crystal, case, theory, remark, d_min(Hf–O) [Å], longest Hf-O bond distance [Å], hafnium–hydrogen bond length [Å], shortest surface–adsorbate Hf–C distance [Å], longest Hf–C bond length to the adsorbate [Å]
clean (001)-oriented monoclinic HfO2 surface, "surface Hf atom (bonded to 5 O and H, and to 2 C of the adsorbate; 0.8 Å below the adsorbate-free surface's top heavy atom) beside intact adsorbed ZnEt2, surface coverage 0.95 nm⁻²", r²SCAN+rVV10, "the surface is metastable, as it has a lower form", 2.00, 2.39, 2.34, 2.45, 2.79